First-principles data

| Formula | Case | Method | Remark | Gain of s electrons in the atom's sphere (relative to the same atom without the defect) |
|---|---|---|---|---|
| amorphous InGaZnO4 of low density (5.24 g/cm³) | In atom (with a share of the trapped electrons; neighbours O at 2.11, 2.15 and 2.18 Å; nearest metal Zn at 2.60 Å; 2.73 Å from the defect) at interstitial H (charge -1; as a hydroxyl; nearest metals Ga at 2.5 Å, Zn at 2.5 Å, In at 2.7 Å, Zn at 3.0 Å and In at 3.1 Å) | r²SCAN | a learned potential made the glass; it may ionize in a larger cell; metals trap two of the electrons, and in HSE06 such forms are almost never as stable as charge +1; includes a lasting rearrangement of the glass | 0.21 |